Simulation summary

Q: What does LDA+U give for AgTlVF6 (space group F-43m)?
A: The density of states within about 0.2 eV of the Fermi level is 0.908 states/eV per atom, the spin polarisation near the Fermi level is 100 % and the largest spin moment on one atom is 1.067 μB.

Task: estimate the WC result for cubic TiMnPtIn (space group F-43m) (same cell size and shape as TiMnPtAl).
Answer: density of states within about 0.2 eV of the Fermi level 0.263 states/eV per atom, mean Fermi velocity 2.020 10⁵ m/s and largest spin moment on one atom 0.000 μB